Simulation summary

A La_Ca^0 center in CaLaCo4 (F-43m) (calculated in a cell of 24 atoms) was studied in AM05, where its average DOS within approximately ±0.4 eV of the Fermi level equals 1.389 states/eV per atom, its spin polarization around the Fermi energy equals -59.02 %, its net spin magnetic moment per cell equals 15.29 μB and its maximum local spin moment equals 1.141 μB.

The (110) surface plane of Zr3TaSi2 (Fmm2) (film thickness 9.0 Å) was studied in GGA-PBEsol, where its electron work function equals 3.6 eV.